Computed values

water-solvated [Ru(C<sub>2</sub>H<sub>3</sub>O<sub>2</sub>)<sub>3</sub>(H<sub>2</sub>O)<sub>3</sub>] complex, octahedral, doublet, ligand bound by 3 carboxyl O; ligand, in any protonation state: acetate; ωB97M-V/SMD//B3LYP-D4 with no outer waters; HOMO energy: -9.228 eV; LUMO energy (may be a diffuse state): -0.917 eV; continuum solvation energy: -80.6 kJ/mol; dipole moment: 2.36 D
[Bi(C<sub>2</sub>H<sub>4</sub>NO<sub>2</sub>)(OH)(H<sub>2</sub>O)<sub>3</sub>]⁺(aq), pentagonal pyramidal, singlet, ligand bound by 1 amine N and 1 carboxyl O; ligand, in any protonation state: glycinate; ωB97M-V/SMD//B3LYP-D4 with no outer waters; HOMO energy: -10.269 eV; LUMO energy (may be a diffuse state): 0.623 eV; continuum solvation energy: -423.4 kJ/mol; dipole moment (about the center of mass): 17.70 D